DFT results

| compound | symmetry | system | method | remark | surface formation energy [J/m2] | measured |
|---|---|---|---|---|---|---|
| (103)-oriented LaTi3TaN5 surface | Pmmn, #59 | - | DFT (PBEsol) | - | 1.34 | - |
| (001)-oriented Ti3TaO2 surface | Cmcm, #63 | - | DFT (r2SCAN) | - | 1.33 | - |
| Fe2O3 | Pnnm | (110) surface | DFT (r2SCAN) | - | 0.98 | Fe2O3 (R-3c): mean surface energy = 1.357 J/m² |
| (110)-oriented Ta24Os5Ir3 surface | Im-3, #204 | - | DFT (PBEsol) | - | 3.35 | - |
| (311)-oriented Bi2GeO5 surface | Cmc2_1, #36 | - | DFT (r2SCAN) | - | 0.78 | - |
| (10-17)-oriented Hf7N surface | P6_3/mmc, #194 | - | DFT (PBEsol) | - | 2.00 | - |
| Si2BC2P | Cmc21 | (110) surface | DFT (r2SCAN) | - | 2.52 | - |
| WTeSe | R3m | (10-17) surface | r²SCAN+rVV10 | may be polar | 0.74 | - |
| (101)-oriented YbNi2As2 surface | P4/nmm, #129 | non-spin-polarized | DFT (r2SCAN) | - | 0.99 | - |
| (101)-oriented Y5NiBi2 surface | Pnma, #62 | non-spin-polarized | DFT (PBEsol) | - | 1.04 | - |
| Cd4ZnBe3S8 | Pc | (010) surface | r²SCAN+rVV10 | - | 0.61 | - |
| (01-18)-oriented ordered Ba0.75Sr0.25O surface | R-3m, #166 | - | DFT (r2SCAN) | - | 0.41 | - |
| (30-1)-oriented Ag2Ga2Te3Se surface | C2, #5 | - | r²SCAN+rVV10 | - | 0.44 | - |
| (010)-oriented AsPSe3 surface | P2_1/c, #14 | - | r²SCAN+rVV10 | - | 0.17 | - |
| (31-42)-oriented Rh2Sn3S3 surface | R-3, #148 | - | r²SCAN+rVV10 | - | 1.24 | - |
| (10-13)-oriented ScMg2Rh3 surface | P-3m1, #164 | - | DFT (r2SCAN) | - | 1.91 | - |
| (21-34)-oriented Sc15VReRu8Pt7 surface | R3m, #160 | - | DFT (PBEsol) | - | 2.17 | - |
| (100)-oriented Cu17S8 surface | P2, #3 | - | DFT (r2SCAN) | - | 0.32 | - |
| Ni2PtSi6 | Immm | (100) surface, no spin | DFT-LDA | - | 1.27 | - |
| (151)-oriented K2Pt8P surface | Amm2, #38 | - | DFT (r2SCAN) | - | 1.14 | - |
| (113)-oriented ordered In0.5Ga0.5S surface | Cmc2_1, #36 | - | r²SCAN+rVV10 | - | 0.69 | - |
| (211)-oriented Pt8Ge surface | I4/mmm, #139 | - | DFT (r2SCAN) | - | 1.56 | - |
| (311)-oriented Hf3Re3N surface | Fd-3m, #227 | - | DFT (r2SCAN) | - | 2.96 | - |
| LuRu2P2 | I4/mmm | (001) surface | DFT (r2SCAN) | - | 1.30 | - |